formula	symmetry	case	theory	remark	result
AlPd6Mo	P4/mmm	-	r²SCAN	-	electronic DOS in a window of about ±0.4 eV centered on the Fermi energy 0.531 states/eV per atom; spin polarization around the Fermi energy 37.43 %; maximum spin magnetic moment on a single atom 0.955 μB
CdMgSSe (110) surface	P4/mmm	13.6 Å slab	r²SCAN	-	electron affinity 4.7 eV
Sc2YN3	P-3m1	neutral vacancy on the nitrogen sublattice (V_N) (next to 6 Sc), 24-atom simulation cell, with respect to the elemental phases	WC	doubtful: it includes the strain energy of another functional's geometry	E_form 4.1 eV
BiLuO2	R-3m	-	HSE06	-	calculated band gap 0.0 eV
lead(IV) oxide	-	film with its surfaces parallel to the (110) planes, with a thickness of about 9 Å	HSE06	-	calculated band gap 1.4 eV
VAu3	P63/mmc	(0001) surface, 9.2 Å film	MS1	not the ground state	electronic DOS in a window of about ±0.2 eV centered on the Fermi energy 0.757 states/eV per atom; spin polarization around the Fermi energy 49.60 %; maximum spin magnetic moment on a single atom 2.476 μB
Cu5Pd4 (100) surface	I4/mmm	8.0 Å slab	SOGGA	-	specific surface energy 2.1 J m⁻²
In2MgS2Te2	C2	-	PBEsol	-	formation energy from the elements -0.6 eV atom⁻¹